## clean monoclinic HfO₂(1̄11) surface, band of the antisymmetric Hf-O stretch of O bonded to three Hf (mixed with the skeletal bend at Hf bonded to seven O; one mode per cell) at the reacting site after the step HfCl4 → HfCl3* + Cl*, 1.3 nm² supercell
r²SCAN+rVV10 results
remark: the product may have lower forms
mean length of the stretching bonds: 1.950 Å
Cartesian force constant between the bond's two atoms (along the bond): 16.4 eV/Å²
share of the named motion in the band: 54 %